ZnF$_{2}$(110) surface with one added formula unit of ZnF$_{2}$, ligand transfer F* + BCl3 → Cl* + BFCl2, which hands Cl to the added Zn atom (originally bonded to 5 F), 1.65 nm² cell by r2SCAN+rVV10 (remark: not checked against measurements; the product has a lower form) => reaction energy at infinite separation of both reactants and products -0.58 eV, desorption energy (E$_{des}$) of the gas-phase product 0.86 eV
antiparallel bilayer of GaSe-type InS on SnSe2 sliding from AbC AccA to AbC BaaB stacking, sites lettered from the bottom, anions in capitals, strained to a common lattice by HSE06-D3(BJ) on r2SCAN+rVV10 geometries (remark: not checked against measurements) => shift in the vacuum electrostatic potential step, Δ(V$_{above}$ − V$_{below}$) -18.5 mV, switchable 2D polarization (half the absolute change in out-of-plane dipole moment per unit area) 0.082 pC/m
gaseous SiMe2Cl, name: chlorodimethylsilicon by G0W0@ωB97X-D3(BJ)//ωB97X-D3(BJ) (remark: not checked against measurements) => IE of occupied level 7, numbered from the top with degenerate levels merged 14.4 eV, IE of occupied level 8, numbered from the top with degenerate levels merged 14.9 eV, IE of occupied level 9, numbered from the top with degenerate levels merged 16.0 eV, IE of occupied level 10, numbered from the top with degenerate levels merged 16.5 eV, IE of occupied level 11, numbered from the top with degenerate levels merged 22.6 eV, IE of occupied level 12, numbered from the top with degenerate levels merged 23.1 eV
amorphous indium gallium oxide with an atomic In:Ga ratio of 2:1, Ga atom (with a share of the trapped electrons; neighbours O at 1.85, 1.85 and 1.88 Å; nearest metal In at 2.64 Å; 2.77 Å from the defect) at interstitial H (charge -1; as a hydroxyl; nearest metals In at 2.5 Å, In at 2.7 Å, In at 2.7 Å, In at 2.7 Å and In at 2.8 Å) by HSE06 on r2SCAN geometries (remark: such values missed their lab check; a learned potential made the glass; metals trap two of the electrons, and in HSE06 such forms are almost never as stable as charge +1; includes a lasting rearrangement of the glass) => ⁷¹Ga quadrupolar coupling constant C_Q 8.5 MHz, quadrupolar asymmetry 0.57
HfZrO$_{4}$ in Pc, monoclinic, W-C pair (W$_{\mathrm{Hf}}$–C$_{\mathrm{O}}$), polar orthorhombic phase, Hf and Zr in alternate (001) planes, charge +1, spin 1/2, on the O site with 2 Hf and 1 Zr at a mean 2.11 Å, about C1 symmetry, nucleus: W with 1 C at 1.85 Å and 6 O at 1.99 to 2.28 Å, part of the defect, 1.85 Å from the atom with the most spin by r2SCAN on HSE06 geometries (remark: transition-metal guests' couplings missed their lab check; this charge is never the stable one; the orbital term is left out, and may be large; the isotropic part lacks core polarization; in a test radical the isotropic part was over 25% off the all-electron value) => b(¹⁸³W) (hyperfine tensor with A∥ = a + 2b) -7.12 MHz
amorphous In-Ga-Zn oxide (In:Ga:Zn = 4:1:1), O atom (bonded to 3 In and 1 Zn at 2.00 to 2.17 Å), defect-free, quenched sample 6 by DFT-r2SCAN (remark: such values missed their lab check; a learned potential made the glass) => oxygen-17 quadrupolar coupling C_Q 1.93 MHz, quadrupolar asymmetry 0.63
amorphous gallium zinc oxide with an atomic Ga:Zn ratio of 1:5, O atom (neighbours Zn at 1.87 Å (which has 2 O), Zn at 1.89 Å (4 O), Zn at 1.89 Å (4 O); 5.05 Å from the defect) at an O vacancy holding one H (charge 0; as H on metal; the missing O was bonded to 2 Ga and 1 Zn; nearest metals Ga at 1.7 Å, Zn at 2.0 Å, Ga at 2.9 Å, Zn at 3.0 Å and Zn at 3.3 Å) by DFT-r2SCAN (remark: a learned potential made the glass; it may ionize in a larger cell; this form is never the stable one in HSE06) => local s spin magnetization inside the PAW sphere 0.006 electrons, p-orbital spin population in the atom's PAW sphere 0.026 electrons
orthorhombic Pca2₁ ZrO$_{2}$, (101) film at -1% biaxial strain, uniform polarization reversal through the tetragonal structure by r2SCAN+rVV10 (remark: not checked against measurements) => polarisation switching barrier 46.3 meV per formula unit, switched charge density along c divided by two (P$_{s}$) 56.2 μC/cm2, OOP spontaneous polarization 40.9 μC/cm2
As dangling bond (backed by two Ga) with O in place of the As near the interface of Al2O3 on As-terminated GaAs(001), 0.7 Å into the GaAs from interface 1, the upper As-terminated (001) face of GaAs against Al2O3 by DFT-HSE06 (remark: one site in one model) => total spin magnetic moment (q = +1) 1 μB, shortest bond distance from the O atom, to a neighbouring Ga, charge state +1 1.820 angstrom, q$_{IAO}$(O), charge state +1 -0.81 e, largest atomic Hirshfeld spin population, on As, charge state +1 0.68 μB
a-InGaZnO$_{4}$ surface at a coverage of 6.9 OH/nm², gain peak (mostly the symmetric C-H stretch of CH3 bonded to Sn) in the infrared difference spectrum (after less before, reacting groups only, field normal to the surface, 20 cm-1 line width) of the step O-SnMe3* + H2O → O-SnMe2(OH)* + CH4 (earlier: SnMe4 binds at O-H and loses Me as CH4), 1.2 nm² cell by r2SCAN+rVV10 (remark: such values missed their lab check in r2SCAN+rVV10; one small patch, and a learned potential made the glass; the product may have lower forms) => harmonic frequency ω 3040 cm-1
bare Cu2O(111), surface O atom (bonded to 2 Cu, and to Si of the adsorbate; 0.1 Å above the adsorbate-free surface's top heavy atom) beside reacted Si2H6 (split into SiH3 (on Cu and O) and SiH3 (on Cu)), coverage 0.81 per nm² by r2SCAN+rVV10 (remark: another termination may be more stable; the surface is metastable, as it has a lower form; includes a rearrangement of the slab; other products may be lower) => shortest O-Cu bond distance 1.84 angstrom, largest bond length d(O–Cu) 2.05 angstrom, O–Si(ads) bond length 1.63 angstrom
ferroelectric orthorhombic HfO$_{2}$, W substituting for Hf (W$_{\mathrm{Hf}}$), charge 0, spin 1, about C1 symmetry, nucleus: Hf with 7 O at 2.04 to 2.24 Å, 3.43 Å from the atom with the most spin by PBEsol on HSE06 geometries (remark: the electron may be partly the host's own) => spin-up minus spin-down electron count in the atom's Voronoi cell 0.007 electrons
reaction Ni(dmap)2* → Ni(dmap)* + dmap* on Ni/Si-terminated NiSi(111) precovered with 7.8 Ni per nm², 1.54 nm² cell, dmap: 1-dimethylamino-2-propoxide by optB88-vdW//rev-vdW-DF2 (remark: the same calculation in rev-vdW-DF2 missed its lab check on clean surfaces' barriers; the barrier may be too high, as the path starts above the reactants' lowest state; DFT didn't follow the whole path) => transition-state energy relative to the adsorbed reactant 0.39 eV, apparent activation energy relative to the gas-phase reactant -3.08 eV
wurtzite AlN in P6$_{3}$mc, hexagonal, Cr substituting for Al (Cr$_{\mathrm{Al}}$), charge 0, spin 3/2, about Cs symmetry by DFT-HSE06 => summed spin population Σρ(Al) 0.09 electrons, summed spin population Σρ(Cr) 2.80 electrons, summed spin population Σρ(N) 0.11 electrons
hexagonal La$_{2}$O$_{3}$ in P-3m1, trigonal, vacancy-Y pair (V$_{\mathrm{O}}$–Y$_{\mathrm{La}}$), charge +1, spin 1/2, on the O site with 6 La at a mean 2.73 Å, about Cs symmetry, nucleus: La with 7 O at 2.35 to 2.78 Å, 6.14 Å from the atom with the most spin, mean of 2 alike by PBEsol on HSE06 geometries (remark: the isotropic part lacks core polarization) => isotropic part of the ¹³⁹La hyperfine tensor 15.1 MHz, anisotropic ¹³⁹La hyperfine coupling constant b (A∥ = a + 2b) 0.18 MHz
zinc-blende GaAs in F-43m, Mg on Ga's site next to S on As's site, charge 0, C3v symmetry, local vibrational mode: the 2nd highest of 2, 2-fold degenerate by PBEsol at r2SCAN's lattice => harmonic mode frequency ω (64-site supercell, Brillouin zone sampled at one point) 318 cm-1